First-principles data

compound  system  method  remark  Ge 2p core-level shift relative to the same atom in the defect-free structure [eV]  initial-state contribution to the Ge 2p core-level shift relative to the same atom without the defect [eV]  Ge 2p chemical shift due to final-state effects, relative to the same atom in the defect-free system [eV]
GeO2 layer on the (001) surface of germanium  Ge atom (bonded to 1 O at 1.79 Å and 3 Ge at 2.44 to 2.67 Å; 1.6 Å from the defect's centre; 1.5 Å into the Ge from the interface) at an O vacancy (charge 0; 0.9 Å into the Ge from the interface) in a stack  PBEsol ΔSCF on HSE06 geometries  atoms' shifts narrowly missed their lab check; one small model of the interface  -0.33  0.10  -0.43